Crystal & Case & Method & Nearest-neighbour C_ads–Rh_surf distance [Å] & Nearest-neighbour O_ads–Rh_surf distance [Å] & Intramolecular C–H bond length of the adsorbed species [Å] & Intramolecular C–O bond length of the adsorbed species [Å] \\
\hline
HCO adsorbed on a (211) rhodium surface already carrying 1.7 ethylcyclopentadienyl ligands per square nanometer & simulation cell of 1.78 nm² in the surface plane & rev-vdW-DF2 & 1.91 & 2.13 & 1.12 & 1.26 \\